Calculated properties

ordered W₀.₅Mo₀.₅O₃ [No. 38], N incorporated on the O sublattice, 4e site (0.5, 0.24, 0.34) by r2SCAN with HSE06 band edges (remark: further charges may be stable) -> ZPL energy for electron capture by the 0 charge state 1.54 eV, structural relaxation energy after a defect of charge 0 captures an electron 0.95 eV, average phonon energy ⟨ħω⟩ for electron trapping at a defect of charge 0 84 meV, lower bound on the HR factor for electron capture at charge 0 11.2, classical barrier for electron capture by multiphonon emission at a center of charge 0 0.09 eV
Bi₃In₅S₁₂ [No. 12], Sn incorporated on the Bi sublattice, site multiplicity 4, Wyckoff letter i, coordinates 0.45, 0, 0.29 by r2SCAN with HSE06 band edges -> ZPL energy for electron capture by the 0 charge state 1.36 eV, structural relaxation energy after a defect of charge 0 captures an electron 0.52 eV, average phonon energy ⟨ħω⟩ for electron trapping at a defect of charge 0 24 meV, lower bound on the HR factor for electron capture at charge 0 21.4, classical barrier for electron capture by multiphonon emission at a center of charge 0 0.34 eV, free-to-bound emission peak (radiative electron capture, initial q = 0) 0.84 eV